According to GGA-PBEsol, Cr2Ir in Fd-3m has a wavenumber of the lowest-lying optical phonon at the Brillouin zone centre (negative if imaginary) of 135.3 cm-1.